Relaxed structures from a DFT study of these cases, among others:
- tricarbonyl(cycloheptatriene)molybdenum adsorbed on a full inhibitor layer of butanethiol (bound by BuSH → C4H9S* + ½ H2; 6.1 per nm²) on bare W(110)
- the reaction Mo(cht)(CO)3 → C10H7MoO3* + H* (by C-H scission; Mo(cht)(CO)3 = tricarbonyl(cycloheptatriene)molybdenum) at a full inhibitor layer of butanethiol (bound by BuSH → C4H9S* + ½ H2; 6.1 per nm²) on bare W(110)
- the reaction [C4H9S]* + Mo(cht)(CO)3 → [C4H9S]Mo(cht)(CO)2* + CO (Mo(cht)(CO)3 = tricarbonyl(cycloheptatriene)molybdenum) at a full inhibitor layer of butanethiol (bound by BuSH → C4H9S* + ½ H2; 6.1 per nm²) on bare W(110)
- the reaction Mo(cht)(CO)3 → Mo(cht)(CO)2* + CO* (Mo(cht)(CO)3 = tricarbonyl(cycloheptatriene)molybdenum) at a full inhibitor layer of butanethiol (bound by BuSH → C4H9S* + ½ H2; 6.1 per nm²) on bare W(110)
- tricarbonyl(cycloheptatriene)molybdenum adsorbed on a full inhibitor layer of butanethiol (bound by BuSH → C4H9S* + ½ H2; 6.1 per nm²), less one molecule per cell, on bare W(110)
- the reaction Mo(cht)(CO)3 → C10H7MoO3* + H* (by C-H scission; Mo(cht)(CO)3 = tricarbonyl(cycloheptatriene)molybdenum) at a full inhibitor layer of butanethiol (bound by BuSH → C4H9S* + ½ H2; 6.1 per nm²), less one molecule per cell, on bare W(110)
- the reaction [C4H9S]* + Mo(cht)(CO)3 → [C4H9S]Mo(cht)(CO)2* + CO (Mo(cht)(CO)3 = tricarbonyl(cycloheptatriene)molybdenum) at a full inhibitor layer of butanethiol (bound by BuSH → C4H9S* + ½ H2; 6.1 per nm²), less one molecule per cell, on bare W(110)
- the reaction Mo(cht)(CO)3 → Mo(cht)(CO)2* + CO* (Mo(cht)(CO)3 = tricarbonyl(cycloheptatriene)molybdenum) at a full inhibitor layer of butanethiol (bound by BuSH → C4H9S* + ½ H2; 6.1 per nm²), less one molecule per cell, on bare W(110)

They can include metastable forms and reference structures, such as a clean host or a free molecule. Learned potentials proposed many of the starting structures, and made any amorphous part.

A slab (C46H89MoO3S9W84), relaxed in r2SCAN+rVV10 with the first 42 atoms held:
232
Lattice="12.9382 0 0 -5.9863 11.47 0 0 0 32.5" pbc="T T F"
W 3.862 0.273 6
W 11.586 0.819 6
W 6.373 1.365 6
W 1.159 1.912 6
W 8.883 2.458 6
W 3.669 3.004 6
W -1.545 3.55 6
W 6.179 4.096 6
W 0.965 4.643 6
W 8.69 5.189 6
W 3.476 5.735 6
W -1.738 6.281 6
W 5.986 6.827 6
W 0.772 7.374 6
W 8.497 7.92 6
W 3.283 8.466 6
W -1.931 9.012 6
W 5.793 9.558 6
W 0.579 10.104 6
W -4.635 10.651 6
W 3.09 11.197 6
W 0 0 8.235
W 7.724 0.546 8.235
W 2.51 1.092 8.235
W 10.235 1.639 8.235
W 5.021 2.185 8.235
W -0.193 2.731 8.235
W 7.531 3.277 8.235
W 2.317 3.823 8.235
W 10.042 4.37 8.235
W 4.828 4.916 8.235
W -0.386 5.462 8.235
W 7.338 6.008 8.235
W 2.124 6.554 8.235
W -3.09 7.101 8.235
W 4.635 7.647 8.235
W -0.579 8.193 8.235
W 7.145 8.739 8.235
W 1.931 9.285 8.235
W -3.283 9.832 8.235
W 4.441 10.378 8.235
W -0.772 10.924 8.235
W 3.857 0.275 10.448
W 8.877 2.466 10.449
W 3.684 2.997 10.443
W -4.624 10.651 10.446
W 11.589 0.819 10.484
W 6.383 1.353 10.452
W 1.164 1.913 10.496
W -1.544 3.557 10.5
W 6.17 4.102 10.457
W 0.971 4.638 10.492
W 8.691 5.185 10.457
W 3.471 5.739 10.506
W -1.75 6.288 10.452
W 5.988 6.83 10.477
W 0.752 7.361 10.485
W 8.489 7.92 10.454
W 3.276 8.449 10.473
W -1.925 9.01 10.452
W 5.792 9.562 10.496
W 0.578 10.097 10.465
W 3.104 11.205 10.491
W 7.712 0.549 12.62
W 2.518 1.098 12.622
W 5.019 2.165 12.636
W -0.203 2.71 12.614
W 7.521 3.267 12.627
W 10.037 4.368 12.626
W 4.851 4.898 12.624
W -3.1 7.097 12.623
W -0.594 8.203 12.636
W 7.159 8.744 12.614
W -3.278 9.821 12.63
W 4.392 10.293 12.631
W -0.789 10.925 12.642
W 2.352 3.781 12.743
W 7.339 5.995 12.657
W 2.117 6.604 12.677
W 1.888 9.289 12.665
W 10.196 1.638 12.769
W -0.432 5.48 12.779
W 4.638 7.613 12.8
W -5.96 11.432 12.761
S 11.253 0.245 14.439
S 9.053 3.061 14.513
S 4.238 3.432 14.549
S 0.673 4.118 14.451
S -1.568 6.878 14.518
S 6.584 7.358 14.536
S 0.792 10.622 14.481
S -4.138 11.099 14.516
S 3.334 6.815 14.755
H 3.697 0.57 15.739
H 6.908 1.21 15.745
H 2.498 8.915 15.695
H 6.225 4.026 15.762
H 9.09 5.087 15.819
H 8.472 8.154 15.808
H -1.421 8.896 15.825
C 7.269 0.199 15.96
H 8.362 0.207 15.965
C 2.632 0.504 15.978
H 2.22 1.518 15.989
C 5.166 4.142 16.012
C 9.533 4.103 15.998
H 10.622 4.203 15.968
H 4.919 5.205 16.031
C -1.033 7.888 16.004
H 0.06 7.928 15.97
C 3.226 8.169 16.019
C 7.396 8.161 16.009
H 4.214 8.639 16.01
H 7.054 9.2 16.01
C 11.677 0.872 16.14
H -0.175 0.976 16.116
H 11.233 1.868 16.173
C 1.069 4.71 16.174
H 2.157 4.793 16.178
H 0.651 5.717 16.209
H 0.957 2.831 17.218
H 7.941 3.368 17.232
H 7.403 6.402 17.243
H -2.661 7.237 17.241
H -3.177 10.217 17.2
H 5.66 10.471 17.202
H -0.396 11.113 17.179
C 0.7 11.094 17.236
C 11.214 0.004 17.287
H 5.132 2.407 17.286
H 9.403 2.417 17.326
H 3.667 3.363 17.34
C 4.761 3.44 17.293
C 9.034 3.449 17.272
H -0.529 3.764 17.272
C 0.563 3.849 17.308
C -1.565 7.274 17.284
H 5.923 7.332 17.332
C 7.015 7.428 17.28
H 0.978 10.037 17.323
C -3.635 11.213 17.259
H 4.141 11.341 17.25
H -1.235 6.231 17.362
H 1.845 7.323 17.445
C 2.91 7.575 17.383
H -4.713 11.037 17.355
H 3.445 6.623 17.497
H 3.937 0.624 18.42
H 6.845 1.425 18.409
H -1.457 9.082 18.447
H 2.797 9.457 18.433
C 7.155 0.376 18.479
H 8.251 0.396 18.491
C 2.855 0.476 18.499
H 2.423 1.483 18.517
C 5.259 4.173 18.536
C 9.452 4.2 18.532
H 6.346 4.297 18.478
H 10.544 4.301 18.547
H 4.85 5.19 18.536
H 9.063 5.224 18.498
C -1.122 8.041 18.527
H -0.026 8.085 18.549
C 7.518 8.133 18.535
H 8.608 8.226 18.491
C 3.291 8.485 18.545
H 4.366 8.691 18.49
H 7.136 9.161 18.541
C 11.622 0.638 18.617
H -0.227 0.757 18.632
C 0.996 4.452 18.646
H 11.215 1.655 18.665
H 2.089 4.548 18.655
H 0.611 5.475 18.724
H 0.913 2.616 19.802
H 7.894 3.442 19.846
C 4.883 3.467 19.832
C 8.985 3.507 19.805
H -2.731 7.392 19.837
C -1.64 7.422 19.817
C 7.104 7.425 19.818
H -3.024 10.218 19.814
H 5.6 10.305 19.831
C -3.464 11.218 19.795
H -0.437 11.217 19.803
C 0.656 11.234 19.776
C 5.188 11.317 19.839
H 5.309 2.461 19.875
H 9.37 2.483 19.852
H 3.797 3.365 19.921
H -0.551 3.6 19.913
C 0.541 3.644 19.852
H -1.285 6.393 19.933
H 7.498 6.405 19.854
H 6.015 7.36 19.893
C 2.946 7.877 19.897
H 0.999 10.202 19.887
H -4.544 11.098 19.915
H 4.099 11.224 19.876
H 3.442 6.91 20.029
H 1.872 7.701 19.997
H 6.987 0.326 20.647
H 2.897 0.292 20.665
H 5.238 4.019 20.705
H 9.322 4.043 20.694
H 7.475 7.944 20.704
H -1.307 7.979 20.694
H 3.253 8.522 20.723
H 11.501 0.327 20.764
H 0.903 4.094 20.777
H 10.403 2.253 22.001
H -0.191 2.279 22.094
O 9.381 6.313 22.222
O 0.644 6.348 22.27
C -2.786 5.664 22.794
C -0.12 5.69 22.841
C -0.701 2.494 23.025
C 10.833 2.478 22.97
H 8.893 3.036 23.647
Mo -1.46 4.61 23.789
H 1.167 3.095 23.853
C 9.907 2.859 23.993
C 0.133 2.895 24.117
C -1.512 5.989 25.199
C 10.192 3.159 25.311
C -0.264 3.192 25.406
H 9.383 3.572 25.9
H 11.426 1.575 26.107
C 11.413 2.672 26.051
H 0.485 3.626 26.057
O -1.543 6.756 26.06
H -1.57 3.04 27.076

A slab (C46H89MoO3S9W84), relaxed in r2SCAN+rVV10 with the first 42 atoms held:
232
Lattice="12.9382 0 0 -5.9863 11.47 0 0 0 32.5" pbc="T T F"
W 3.862 0.273 6
W 11.586 0.819 6
W 6.373 1.365 6
W 1.159 1.912 6
W 8.883 2.458 6
W 3.669 3.004 6
W -1.545 3.55 6
W 6.179 4.096 6
W 0.965 4.643 6
W 8.69 5.189 6
W 3.476 5.735 6
W -1.738 6.281 6
W 5.986 6.827 6
W 0.772 7.374 6
W 8.497 7.92 6
W 3.283 8.466 6
W -1.931 9.012 6
W 5.793 9.558 6
W 0.579 10.104 6
W -4.635 10.651 6
W 3.09 11.197 6
W 0 0 8.235
W 7.724 0.546 8.235
W 2.51 1.092 8.235
W 10.235 1.639 8.235
W 5.021 2.185 8.235
W -0.193 2.731 8.235
W 7.531 3.277 8.235
W 2.317 3.823 8.235
W 10.042 4.37 8.235
W 4.828 4.916 8.235
W -0.386 5.462 8.235
W 7.338 6.008 8.235
W 2.124 6.554 8.235
W -3.09 7.101 8.235
W 4.635 7.647 8.235
W -0.579 8.193 8.235
W 7.145 8.739 8.235
W 1.931 9.285 8.235
W -3.283 9.832 8.235
W 4.441 10.378 8.235
W -0.772 10.924 8.235
W 3.857 0.275 10.448
W 8.878 2.466 10.449
W 3.684 2.997 10.443
W -4.624 10.651 10.446
W 11.589 0.819 10.485
W 6.383 1.353 10.452
W 1.164 1.913 10.495
W -1.544 3.556 10.5
W 6.17 4.102 10.457
W 0.971 4.639 10.492
W 8.691 5.185 10.457
W 3.471 5.739 10.506
W -1.75 6.288 10.452
W 5.988 6.83 10.477
W 0.752 7.361 10.484
W 8.488 7.92 10.454
W 3.276 8.449 10.473
W -1.925 9.01 10.452
W 5.792 9.562 10.496
W 0.578 10.098 10.465
W 3.104 11.205 10.491
W 7.712 0.548 12.62
W 2.518 1.099 12.622
W 5.019 2.166 12.637
W -0.204 2.711 12.615
W 7.522 3.266 12.627
W 10.036 4.368 12.626
W 4.851 4.898 12.625
W -3.1 7.097 12.623
W -0.593 8.203 12.635
W 7.16 8.745 12.612
W -3.278 9.822 12.631
W 4.392 10.291 12.632
W -0.789 10.925 12.642
W 2.351 3.781 12.742
W 7.339 5.995 12.658
W 2.117 6.603 12.678
W 1.888 9.288 12.665
W 10.196 1.637 12.771
W -0.432 5.48 12.778
W 4.638 7.612 12.804
W -5.961 11.434 12.76
S 11.253 0.242 14.439
S 9.055 3.062 14.515
S 0.673 4.12 14.451
S -1.568 6.882 14.517
S 6.578 7.362 14.531
S 0.79 10.626 14.482
S -4.136 11.102 14.516
S 4.242 3.433 14.553
S 3.331 6.808 14.757
H 3.707 0.565 15.735
H 6.881 1.217 15.74
H 2.48 8.9 15.701
H 6.237 3.995 15.768
H 9.088 5.09 15.818
H 8.45 8.181 15.811
H -1.417 8.906 15.816
C 7.256 0.212 15.958
H 8.349 0.236 15.962
C 2.642 0.503 15.978
H 2.234 1.517 15.99
C 5.18 4.139 16.011
C 9.541 4.11 15.995
H 10.629 4.22 15.952
H 4.958 5.208 16.02
C -1.037 7.897 16.002
H 0.057 7.929 15.976
C 3.217 8.161 16.021
C 7.373 8.179 16.008
H 4.2 8.642 16.008
H 7.021 9.214 16.002
H -0.17 0.936 16.128
C 11.681 0.858 16.143
H 11.26 1.864 16.173
C 1.053 4.711 16.177
H 2.14 4.808 16.186
H 0.62 5.71 16.215
H 0.961 2.823 17.209
H 7.972 3.353 17.243
H 7.391 6.423 17.246
H -2.678 7.266 17.231
H -3.167 10.215 17.198
H 5.612 10.458 17.207
H -0.399 11.102 17.178
C 0.697 11.103 17.237
H 4.114 11.366 17.246
C 11.19 0.001 17.288
H 5.081 2.412 17.29
H 9.453 2.432 17.338
H 3.658 3.427 17.348
C 4.753 3.458 17.297
C 9.063 3.456 17.276
H -0.537 3.737 17.264
C 0.554 3.836 17.304
C -1.582 7.291 17.28
H 5.903 7.342 17.329
C 6.994 7.446 17.28
H 0.993 10.051 17.328
C -3.623 11.211 17.259
H -1.265 6.244 17.361
C 2.912 7.566 17.388
H -4.702 11.038 17.358
H 3.454 6.618 17.5
H 1.848 7.307 17.455
H 3.954 0.614 18.418
H 6.802 1.439 18.406
H -1.451 9.098 18.442
H 2.799 9.454 18.427
C 7.138 0.398 18.477
H 8.234 0.446 18.483
C 2.871 0.473 18.498
H 2.446 1.484 18.514
C 5.287 4.173 18.535
H 6.379 4.245 18.475
C 9.474 4.23 18.525
H 10.563 4.358 18.528
H 4.926 5.208 18.533
H 9.06 5.244 18.483
C -1.137 8.051 18.526
C 7.491 8.159 18.533
H 8.58 8.267 18.484
C 3.292 8.483 18.544
H 4.368 8.688 18.489
H 7.096 9.182 18.54
C 11.605 0.63 18.619
H -0.24 0.716 18.643
C 0.973 4.434 18.648
H -0.041 8.075 18.559
H 11.229 1.659 18.656
H 2.063 4.549 18.66
H 0.569 5.448 18.738
H 0.905 2.577 19.774
C 4.882 3.49 19.836
C 9.038 3.543 19.813
C 0.53 3.603 19.843
H 7.498 6.43 19.849
H -2.771 7.435 19.822
C -1.679 7.443 19.811
C 7.094 7.445 19.818
H -3.017 10.218 19.817
C -3.452 11.221 19.795
H -0.431 11.203 19.81
C 0.661 11.245 19.777
C 5.137 11.331 19.842
H 5.255 2.463 19.878
H 9.459 2.534 19.876
H 3.793 3.445 19.931
H 7.95 3.443 19.862
H -0.562 3.554 19.909
H -1.346 6.407 19.929
H 6.006 7.369 19.9
C 2.947 7.882 19.899
H 1.029 10.222 19.887
H 5.534 10.313 19.856
H -4.534 11.106 19.915
H 4.046 11.256 19.861
H 3.438 6.914 20.035
H 1.872 7.711 20
H 6.984 0.346 20.646
H 2.911 0.295 20.664
H 5.271 4.025 20.705
H 9.363 4.106 20.689
H -1.341 7.993 20.692
H 7.465 7.967 20.702
H 3.257 8.53 20.722
H 11.441 0.35 20.767
H 0.895 4.037 20.774
H -0.342 2.272 22.057
O 0.624 6.343 22.093
H 10.252 2.302 22.172
O 9.374 6.362 22.293
C -0.115 5.707 22.72
C -2.773 5.724 22.846
C -0.762 2.523 23.023
C 10.772 2.541 23.093
H 1.185 3.098 23.663
Mo -1.401 4.676 23.787
H 8.914 3.165 23.924
C 0.175 2.931 24.024
C 9.949 2.971 24.182
C -1.321 6.094 25.157
C -0.098 3.272 25.336
C 10.36 3.301 25.46
H 0.717 3.704 25.904
O -1.272 6.887 25.994
C -1.308 2.803 26.104
H 9.618 3.754 26.106
H 11.621 1.709 26.191
H -1.253 3.201 27.117

A slab (C42H80MoO3S8W84), relaxed in r2SCAN+rVV10 with the first 42 atoms held:
218
Lattice="12.9382 0 0 -5.9863 11.47 0 0 0 32.5" pbc="T T F"
W 3.862 0.273 6
W 11.586 0.819 6
W 6.373 1.365 6
W 1.159 1.912 6
W 8.883 2.458 6
W 3.669 3.004 6
W -1.545 3.55 6
W 6.179 4.096 6
W 0.965 4.643 6
W 8.69 5.189 6
W 3.476 5.735 6
W -1.738 6.281 6
W 5.986 6.827 6
W 0.772 7.374 6
W 8.497 7.92 6
W 3.283 8.466 6
W -1.931 9.012 6
W 5.793 9.558 6
W 0.579 10.104 6
W -4.635 10.651 6
W 3.09 11.197 6
W 0 0 8.235
W 7.724 0.546 8.235
W 2.51 1.092 8.235
W 10.235 1.639 8.235
W 5.021 2.185 8.235
W -0.193 2.731 8.235
W 7.531 3.277 8.235
W 2.317 3.823 8.235
W 10.042 4.37 8.235
W 4.828 4.916 8.235
W -0.386 5.462 8.235
W 7.338 6.008 8.235
W 2.124 6.554 8.235
W -3.09 7.101 8.235
W 4.635 7.647 8.235
W -0.579 8.193 8.235
W 7.145 8.739 8.235
W 1.931 9.285 8.235
W -3.283 9.832 8.235
W 4.441 10.378 8.235
W -0.772 10.924 8.235
W 3.859 0.275 10.455
W 11.583 0.812 10.483
W 6.375 1.357 10.46
W 1.168 1.912 10.487
W 8.881 2.466 10.463
W 3.683 3.004 10.46
W -1.549 3.559 10.487
W 6.171 4.102 10.461
W 0.957 4.628 10.48
W 8.694 5.187 10.455
W 3.465 5.727 10.497
W -1.744 6.294 10.46
W 5.983 6.825 10.466
W 0.771 7.359 10.497
W 8.489 7.918 10.461
W 3.278 8.457 10.451
W -1.922 9.008 10.46
W 5.8 9.565 10.485
W 0.579 10.1 10.465
W -4.627 10.653 10.463
W 3.093 11.206 10.485
W 7.71 0.554 12.616
W 2.515 1.084 12.622
W 5.017 2.173 12.649
W -0.227 2.676 12.599
W 7.514 3.269 12.642
W 10.032 4.371 12.619
W 4.827 4.93 12.648
W 2.162 6.617 12.613
W -3.098 7.092 12.65
W -0.566 8.2 12.648
W 7.158 8.731 12.617
W -3.283 9.813 12.644
W 4.405 10.318 12.616
W 7.338 5.997 12.651
W 4.633 7.624 12.69
W 1.912 9.273 12.691
W -0.783 10.918 12.651
W 10.209 1.63 12.772
W 2.335 3.802 12.774
W -0.415 5.47 12.777
W 6.954 11.444 12.771
S 0.566 3.982 14.413
S 11.164 0.121 14.479
S 9.059 3.142 14.543
S 4.119 3.484 14.524
S -1.512 6.907 14.526
S 6.381 7.273 14.493
S 0.793 10.653 14.493
S -4.106 11.123 14.548
H 3.82 0.437 15.746
H 6.637 1.266 15.681
H 8.872 5.224 15.745
H 8.293 8.078 15.703
H 5.834 4.571 15.822
H -1.294 8.915 15.845
C 7.179 0.344 15.916
H 8.249 0.556 15.869
C 7.225 8.133 15.936
H 6.921 9.182 15.908
C 2.754 0.481 15.988
H 2.445 1.53 15.99
C 9.411 4.3 15.977
C 4.768 4.42 16.019
H 10.482 4.515 15.962
H 4.264 5.39 16.011
C -0.954 7.892 16.028
H 0.139 7.872 16.01
H 4.62 8.998 15.962
H 3.14 9.901 15.976
C 0.56 3.937 16.254
C 4.896 11.109 16.257
H 0.256 1.815 16.421
H -1.222 2.748 16.464
H 1.612 3.941 16.544
C 4.117 9.83 16.464
H 0.119 4.884 16.569
H 10.378 0.504 16.698
H 5.901 11.05 16.683
C -0.183 2.739 16.813
H 4.948 2.627 17.181
H 7.883 3.475 17.236
H 7.199 6.415 17.221
H -2.631 7.253 17.201
C 6.866 7.46 17.244
H -3.249 10.197 17.225
H -0.301 11.021 17.236
C 0.78 11.206 17.239
C 4.515 3.63 17.286
C 8.965 3.653 17.273
C -1.539 7.302 17.295
C -3.587 11.24 17.279
H 9.426 2.661 17.36
H 3.437 3.483 17.422
H -1.199 6.266 17.413
H 5.777 7.426 17.354
H 1.253 10.226 17.361
H -4.679 11.195 17.38
H 3.658 7.388 17.733
H 2.165 8.3 17.782
C 3.949 9.53 17.953
C 3.172 8.246 18.203
H 6.636 1.596 18.316
C -0.13 2.749 18.341
H 4.081 0.484 18.419
C 7.139 0.628 18.42
H 8.212 0.848 18.374
H 6.158 4.447 18.412
H 8.867 5.475 18.417
C 7.472 8.171 18.45
H 8.564 8.164 18.365
H -1.51 9.124 18.444
H 7.183 9.228 18.424
H 4.937 9.462 18.424
H 3.443 10.371 18.441
C 2.99 0.45 18.509
H 2.667 1.496 18.527
C 5.078 4.306 18.532
C 9.321 4.482 18.502
H 10.402 4.654 18.514
H 4.65 5.309 18.63
C -1.167 8.088 18.55
H -0.076 8.139 18.643
H 12.507 0.622 18.657
H 11.023 1.569 18.707
H 0.921 2.755 18.652
H -0.547 3.695 18.706
O 1.755 5.53 18.679
C 12.081 1.575 18.981
H 3.075 8.033 19.27
H 5.191 2.488 19.721
H -2.844 7.375 19.738
C 4.792 3.503 19.795
H 7.81 3.668 19.837
C 8.891 3.826 19.808
C 1.71 5.506 19.839
H 7.322 6.499 19.832
C -1.757 7.468 19.811
C 7.036 7.552 19.771
H -3.051 10.198 19.834
C -3.388 11.238 19.813
H -0.247 11.235 19.842
C 0.82 11.462 19.761
H 9.366 2.85 19.934
H 5.95 7.596 19.884
H 1.357 10.521 19.891
H -4.474 11.231 19.943
H 3.714 3.426 19.962
H -1.347 6.466 19.975
H -0.799 1.605 20.071
H 7.072 0.647 20.594
H 7.48 8.069 20.624
H 3.036 0.276 20.676
H 5.227 3.977 20.677
H 9.158 4.444 20.67
H -1.525 8.067 20.693
H 1.211 2.656 20.868
H -0.887 3.726 21.139
O 0.991 8.567 21.466
C 1.206 7.436 21.597
C 1.086 3.208 21.794
Mo 1.596 5.525 21.791
C -0.147 3.926 21.906
C 3.506 6.007 21.885
O 4.627 6.277 21.973
H 3.08 2.778 22.305
C 2.173 3.267 22.644
H -1.418 5.452 22.64
C -0.468 4.959 22.807
C 0.368 5.531 23.818
C 2.106 3.672 24.095
C 1.606 5.087 24.241
H 0.026 6.487 24.203
H 3.108 3.612 24.519
H 1.477 2.975 24.664
H 2.154 5.742 24.908

A slab (C42H80MoO3S8W84), relaxed in r2SCAN+rVV10 with the first 42 atoms held:
218
Lattice="12.9382 0 0 -5.9863 11.47 0 0 0 32.5" pbc="T T F"
W 3.862 0.273 6
W 11.586 0.819 6
W 6.373 1.365 6
W 1.159 1.912 6
W 8.883 2.458 6
W 3.669 3.004 6
W -1.545 3.55 6
W 6.179 4.096 6
W 0.965 4.643 6
W 8.69 5.189 6
W 3.476 5.735 6
W -1.738 6.281 6
W 5.986 6.827 6
W 0.772 7.374 6
W 8.497 7.92 6
W 3.283 8.466 6
W -1.931 9.012 6
W 5.793 9.558 6
W 0.579 10.104 6
W -4.635 10.651 6
W 3.09 11.197 6
W 0 0 8.235
W 7.724 0.546 8.235
W 2.51 1.092 8.235
W 10.235 1.639 8.235
W 5.021 2.185 8.235
W -0.193 2.731 8.235
W 7.531 3.277 8.235
W 2.317 3.823 8.235
W 10.042 4.37 8.235
W 4.828 4.916 8.235
W -0.386 5.462 8.235
W 7.338 6.008 8.235
W 2.124 6.554 8.235
W -3.09 7.101 8.235
W 4.635 7.647 8.235
W -0.579 8.193 8.235
W 7.145 8.739 8.235
W 1.931 9.285 8.235
W -3.283 9.832 8.235
W 4.441 10.378 8.235
W -0.772 10.924 8.235
W 3.86 0.258 10.436
W 6.389 1.346 10.424
W 8.881 2.477 10.446
W 3.697 2.981 10.422
W 6.171 4.093 10.42
W -1.759 6.291 10.434
W 8.472 7.93 10.419
W -1.926 8.998 10.419
W -4.624 10.642 10.423
W 11.593 0.839 10.491
W 1.147 1.903 10.503
W -1.549 3.556 10.547
W 0.98 4.631 10.494
W 8.676 5.183 10.467
W 3.48 5.743 10.534
W 5.964 6.811 10.491
W 0.781 7.37 10.534
W 3.278 8.447 10.544
W 5.787 9.559 10.483
W 0.579 10.079 10.482
W 3.096 11.197 10.477
W 7.747 0.585 12.584
W 2.56 1.027 12.619
W 5.029 2.157 12.585
W 7.457 3.291 12.61
W 2.416 3.639 12.636
W 7.271 5.997 12.609
W -3.087 7.127 12.57
W 7.178 8.78 12.592
W -3.252 9.774 12.612
W 4.489 10.432 12.644
W -0.771 10.899 12.596
W 4.792 4.882 12.733
W -0.625 5.52 12.693
W -0.588 8.226 12.734
W -5.916 11.434 12.709
W 10.164 1.667 12.75
W -0.103 2.817 12.752
W 9.886 4.348 12.759
W 1.995 6.459 12.818
W 4.641 7.658 12.943
W 1.997 9.278 12.872
S 0.926 4.571 14.24
C 3.848 6.12 14.159
C 3.8 9.225 14.312
S 11.926 1.325 14.403
C 1.034 7.889 14.351
S 8.844 2.871 14.545
S -2.234 5.968 14.467
S 6.606 7.417 14.493
S -4.128 10.986 14.49
S 0.733 10.97 14.462
S 4.205 3.232 14.572
O -0.229 8.068 14.726
O 4.471 10.285 14.725
Mo 2.768 7.806 15.322
O 3.677 5.965 15.457
H 6.79 1.58 15.571
H 3.705 0.409 15.718
H 8.248 8.506 15.847
H 6.161 10.98 15.844
H 5.615 4.734 15.896
H -2.004 7.815 15.907
C 2.648 0.335 15.973
C 6.899 0.578 15.975
H 2.243 1.35 16.019
C 12.158 0.57 16.077
H 5.95 3.011 16.146
C 5.167 3.762 16.1
C 1.104 4.654 16.056
H 8.774 4.713 16.062
C -2.437 6.838 16.121
C 7.224 8.188 16.056
C 9.149 3.699 16.215
H 2.179 4.58 16.186
H -3.518 6.932 16.173
H 6.618 9.088 16.171
H 7.942 0.441 16.257
H 10.236 3.729 16.291
H 0.822 5.68 16.286
H 0.905 9.687 16.332
H 0.22 0.861 16.382
H 0.625 2.634 16.539
H 3.294 10.363 16.509
H 10.134 0.713 16.708
H -0.714 3.746 16.763
C 1.624 9.048 16.812
C 0.366 3.633 16.885
H 0.207 7.535 16.855
H 4.922 8.65 16.912
C 2.971 9.409 16.901
H -0.596 10.823 16.954
C 5.948 0.28 17.136
C 11.128 0.889 17.124
H 5.195 1.072 17.187
H 7.852 6.47 17.202
H 6.133 6.768 17.233
C 1.2 7.763 17.218
C 3.919 8.394 17.24
H -4.625 10.598 17.206
C -3.609 11.005 17.236
H 3.628 2.9 17.325
H 7.427 3.079 17.338
H -0.835 5.97 17.281
C 7.104 7.27 17.257
H -2.936 10.138 17.273
H 11.176 1.936 17.431
C 8.511 3.05 17.43
C 4.312 3.758 17.352
H 3.699 4.661 17.374
C -1.887 6.227 17.389
H 8.796 2.002 17.503
H -2.411 5.304 17.618
H 5.238 10.409 17.987
C 0.78 3.809 18.349
C 5.383 11.438 18.32
H 1.839 1.228 18.428
H 1.834 3.54 18.443
H -1.348 8.028 18.441
H 1.505 10.912 18.353
C 6.685 0.166 18.473
C 2.526 0.378 18.498
H 3.529 0.808 18.531
H 4.637 6.775 18.457
C 1.516 7.181 18.507
H -3.053 7.644 18.512
C 3.961 7.639 18.545
H 8.193 8.635 18.51
H 12.42 0.045 18.623
H 5.719 2.766 18.638
C 5.136 3.691 18.631
H 5.865 4.512 18.632
H 8.675 4.831 18.619
H 0.739 4.868 18.598
C -2.055 7.199 18.56
C 7.27 8.051 18.559
H 6.465 8.788 18.626
H 7.161 1.121 18.703
C 8.931 3.771 18.713
H 10.021 3.73 18.785
H 0.668 6.743 19.024
C 2.692 7.154 19.137
H 9.419 0.117 19.239
H -0.032 1.96 19.174
H 4.455 8.286 19.29
C -0.039 3.033 19.367
H -1.08 3.361 19.372
H -0.711 10.287 19.41
C 10.469 0.243 19.511
C -0.17 11.208 19.644
H 8.134 6.504 19.814
C 7.281 7.186 19.81
H -4.764 10.708 19.808
C -3.733 11.07 19.778
H 5.083 0.5 19.916
H 10.604 1.26 19.884
H 3.602 2.9 19.943
C 4.279 3.758 19.888
H 3.667 4.662 19.894
C -1.873 6.541 19.924
H 6.374 6.581 19.886
H -3.076 10.2 19.856
C 8.339 3.23 20.009
H 7.259 3.36 20.048
H -0.914 6.025 20.003
H 8.553 2.169 20.137
H -2.651 5.799 20.11
H 2.753 6.711 20.127
H 4.695 11.025 20.333
H 0.357 3.189 20.373
H 0.444 11.013 20.527
H 2.415 0.22 20.662
H -1.918 7.28 20.726
H 7.348 7.799 20.712
H 4.892 3.755 20.793
H 8.765 3.756 20.867
